[DFT (r2SCAN)] ScZr2N3 (P63mc), (10-12) surface: surface energy = 2.1 J/m²
[DFT (r2SCAN)] trigonal PbBiHf4N3 (P3m1): density = 12.67 g/cm³, energy above competing phases = 68 meV/atom, cohesive energy = 6.26 eV/atom, states at Fermi level = 0.30 per eV per atom
[derived from HSE06 and from a hydrogen-like model (on r²SCAN's band mass)] rhombohedral ScRhO3 (R32), Mg incorporated on the Sc sublattice (Mg_Sc): distance of the dopant's acceptor level from the nearer band edge = 0.13 eV
[DFT (r2SCAN)] rhombohedral Zr16Cd5Ga5N8 (R3m): density = 7.16 g/cm³, energy above competing phases = 73 meV/atom, cohesive energy = 5.49 eV/atom, states at Fermi level = 0.36 per eV per atom
[the study of doping limits (r²SCAN, against HSE06's band edges)] ilmenite-type ZnGeO3: p-type doping limit above the valence-band top = 1.82 eV, n-type doping limit below the conduction-band bottom = 0.15 eV
[r²SCAN+D4] trigonal Sb3AsTe2 (P-3m1): density = 6.36 g/cm³, energy above competing phases = 29 meV/atom, states at Fermi level = 0.04 per eV per atom
[r²SCAN+U] Ni5Rh2O8 (P-1): formation energy = -1.1 eV per atom
[r²SCAN+rVV10] trigonal Ga5AlO9 (P-3): bulk modulus = 243 GPa
[DFT (r2SCAN)] tetragonal Ti2FeHg (P4/nmm): mean surface energy of the equilibrium shape = 1.06 J/m², share of the equilibrium shape on its main form of face = 49 %, elongation of the equilibrium shape = 1
[r²SCANh] rhombohedral Sr2PdSe (R-3m): volume = 30 Å³ per atom
[DFT (r2SCAN)] rhombohedral Ba3Bi2O8 (R-3m): bulk modulus = 67 GPa
[r²SCAN+U+rVV10] (100)-oriented monoclinic CuO2 surface (P21/c): surface energy = 0.5 J/m²
[DFT (r2SCAN)] IrPt7Si4 (P-43m), (111) surface (remark: on the IrPt3 side of (111), next to Ir): barrier to splitting gaseous CH4 in r2SCAN = 0.37 eV, barrier to splitting adsorbed CH4 in r2SCAN = 0.50 eV, transition-state energy for splitting CH4 in r2SCAN = 0.37 eV, energy of CH4's fragments side by side in r2SCAN = -0.03 eV
[DFT (r2SCAN)] trigonal Sr3Al2O3(BO3)2 (P-3m1): density = 4.54 g/cm³, energy above competing phases = 157 meV/atom, cohesive energy = 6.17 eV/atom
[the study of adsorption in HSE06 (starting from r²SCAN's structures)] (0001)-oriented trigonal Sc3Hf6Ti3AsTe23 surface (P31m): adsorption energy of COOH by HSE06 = -0.77 eV, adsorption energy of HCOO by HSE06 = -0.59 eV, adsorption energy of COOH less that of HCOO by HSE06 = -0.18 eV
[DFT (r2SCAN)] cubic Hf3ZrN4 (Pm-3m): mean surface energy of the equilibrium shape = 1.73 J/m², share of the equilibrium shape on its main form of face = 88 %, flatness of the equilibrium shape = 1, elongation of the equilibrium shape = 1, formation energy of a 5 nm particle = -1.713 eV per atom